First-principles data

entrance complex for the Al(C2H4)(C2H5)2 + HBr abstraction channel of the gas-phase Br + Al(C2H5)3 reaction, doublet by PW6B95-D3(BJ)//ωB97X-D3(BJ) (remark: not checked against measurements) → enthalpy change from the free reactants at 298 K -182.4 kJ mol⁻¹
product complex of the gas-phase protonolysis Zr(N(CH3)2)4 + HCl → Zr(N(CH3)2)3Cl + HN(CH3)2, singlet by r²SCAN-D4//ωB97X-D3(BJ) (remark: not checked against measurements) → enthalpy change from the free reactants at 298 K -178.7 kJ mol⁻¹
ligand-transfer intermediate in the gas-phase reaction MoH(O)2Cl + AlH3 → MoH2(O)2 + AlH2Cl, singlet, whose only reacting bonds are the old Mo-Cl and the new Mo-H by r²SCAN-D4//ωB97X-D3(BJ) (remark: not checked against measurements) → enthalpy change from the free reactants at 298 K -161.0 kJ mol⁻¹
reactant complex of the gas-phase abstraction Rh(EtCp)(chd) + Br → Rh(cyclo[CH2CHCHCHCHCH])(EtCp) + HBr, doublet; chd: 1,3-cyclohexadiene by PBE0-D3(BJ)//ωB97X-D3(BJ) (remark: not checked against measurements) → enthalpy change from the free reactants at 298 K -137.0 kJ mol⁻¹
SnH2···AlH2Cl product complex formed by gas-phase ligand exchange between SnHCl and AlH3, singlet by r²SCAN-D4//ωB97X-D3(BJ) (remark: not checked against measurements) → enthalpy change from the free reactants at 298 K -186.5 kJ mol⁻¹
encounter complex of the gas-phase O transfer MoBr4 + N2O → MoOBr4 + N2, triplet by PBE0-D3(BJ)//ωB97X-D3(BJ) (remark: not checked against measurements) → enthalpy change from the free reactants at 298 K -7.2 kJ mol⁻¹
reactant complex of the gas-phase abstraction Ir(Me-amd)(CO)2 + O → Ir(CH3NC(CH3)NCH2)(CO)2 + OH, triplet; Me-amd: N,N'-dimethylacetamidinate by r²SCAN-D4//ωB97X-D3(BJ) (remark: not checked against measurements) → enthalpy change from the free reactants at 298 K -145.7 kJ mol⁻¹
the reactant complex of the gas-phase abstraction Hf(N(CH3)2)4 + OH → Hf(CH3NCH2)(N(CH3)2)3 + H2O, doublet by r²SCAN-D4//ωB97X-D3(BJ) (remark: not checked against measurements) → enthalpy change from the free reactants at 298 K -261.4 kJ mol⁻¹
product complex of the gas-phase protolysis Sc(Me-amd)Cp2 + HCl → Sc(Me-amd)CpCl + CpH, singlet; Me-amd: N,N'-dimethylacetamidinate by PBE0-D3(BJ)//ωB97X-D3(BJ) (remark: not checked against measurements) → enthalpy change from the free reactants at 298 K -56.5 kJ mol⁻¹
the product complex of the gas-phase silylation Rh(MeCp)(chd) + SiH4 → Rh(SiH3)(chd) + MeCpH, singlet; MeCpH: 1-methylcyclopentadiene, chd: 1,3-cyclohexadiene by r²SCAN-D4//ωB97X-D3(BJ) (remark: not checked against measurements) → enthalpy change from the free reactants at 298 K 9.6 kJ mol⁻¹
post-reaction complex of the gas-phase protolysis TaH3(CH3O)2 + H2 → TaH4(CH3O) + CH3OH, singlet by PW6B95-D3(BJ)//ωB97X-D3(BJ) (remark: not checked against measurements) → enthalpy change from the free reactants at 298 K 119.4 kJ mol⁻¹
the reactant complex of the gas-phase ligand exchange SiH2ClCH3 + BH3 → SiH3Cl + BH2CH3, singlet by PW6B95-D3(BJ)//ωB97X-D3(BJ) (remark: not checked against measurements) → enthalpy change from the free reactants at 298 K -67.7 kJ mol⁻¹
product complex of the gas-phase abstraction MoH2(EtCp)2 + H → MoH(EtCp)2 + H2, doublet by PBE0-D3(BJ)//ωB97X-D3(BJ) (remark: not checked against measurements) → enthalpy change from the free reactants at 298 K -146.6 kJ mol⁻¹
an intermediate of the gas-phase ligand exchange ZrF4 + TiCl4 → ZrClF3 + TiCl3F, singlet, with both the old and the new bonds by PW6B95-D3(BJ)//ωB97X-D3(BJ) (remark: not checked against measurements) → enthalpy change from the free reactants at 298 K -33.3 kJ mol⁻¹
product complex of the gas-phase protolysis Ru(C2H5)Cp(CO)2 + CH3CH2OH → Ru(CH3CH2O)(C2H5)(CO)2 + CpH, singlet by ωB97M-V//ωB97X-D3(BJ) (remark: not checked against measurements) → enthalpy change from the free reactants at 298 K 111.6 kJ mol⁻¹
reactant-side complex (gas-phase protolysis, Al(CH3)3 + CH3CH2OH → Al(CH3CH2O)(CH3)2 + CH4), singlet by PBE0-D3(BJ)//ωB97X-D3(BJ) (remark: not checked against measurements) → enthalpy change from the free reactants at 298 K -80.3 kJ mol⁻¹
reactant complex of the gas-phase abstraction Ru(EtCp)(dmpd) + F → Ru(CH3C(CH2)CHC(CH2)CH2)(EtCp) + HF, doublet; dmpd: 2,4-dimethylpentadienyl by PBE0-D3(BJ)//ωB97X-D3(BJ) (remark: not checked against measurements) → enthalpy change from the free reactants at 298 K -223.0 kJ mol⁻¹
RuF5···Si2Cl6 precursor complex on the gas-phase silylation pathway to Ru(SiCl3)F4 + SiCl3F, quartet by PBE0-D3(BJ)//ωB97X-D3(BJ) (remark: not checked against measurements) → enthalpy change from the free reactants at 298 K -70.5 kJ mol⁻¹
product complex of the gas-phase protolysis Rh(hfac)(CO)2 + HCl → RhCl(CO)2 + Hhfac, singlet; Hhfac: hexafluoroacetylacetone (enol), hfac: hexafluoroacetylacetonate by ωB97M-V//ωB97X-D3(BJ) (remark: not checked against measurements) → enthalpy change from the free reactants at 298 K -8.2 kJ mol⁻¹
the reactant complex of the gas-phase protolysis ScCp2Cl + HCOOH → Sc(HCOO)CpCl + CpH, singlet by r²SCAN-D4//ωB97X-D3(BJ) (remark: not checked against measurements) → enthalpy change from the free reactants at 298 K -114.8 kJ mol⁻¹
product complex of the gas-phase ligand exchange Hf(N(CH3)2)3Cp + AlCl3 → Hf(N(CH3)2)2CpCl + Al(N(CH3)2)Cl2, singlet by r²SCAN-D4//ωB97X-D3(BJ) (remark: not checked against measurements) → enthalpy change from the free reactants at 298 K -233.7 kJ mol⁻¹
MoF4I···AlFI2 product complex formed by gas-phase ligand exchange between MoF5 and AlI3, doublet by PBE0-D3(BJ)//ωB97X-D3(BJ) (remark: not checked against measurements) → enthalpy change from the free reactants at 298 K -178.8 kJ mol⁻¹
gas-phase F + SiH3N(CH3)2 abstraction product complex before dissociation into SiH2N(CH3)2 and HF, doublet by r²SCAN-D4//ωB97X-D3(BJ) (remark: not checked against measurements) → enthalpy change from the free reactants at 298 K -237.7 kJ mol⁻¹
product complex of the gas-phase silylation Rh(Me-amd)(CO)2 + SiH4 → Rh(SiH3)(CO)2 + HMe-amd, singlet; HMe-amd: N,N'-dimethylacetamidine, Me-amd: N,N'-dimethylacetamidinate by PBE0-D3(BJ)//ωB97X-D3(BJ) (remark: not checked against measurements) → enthalpy change from the free reactants at 298 K -77.1 kJ mol⁻¹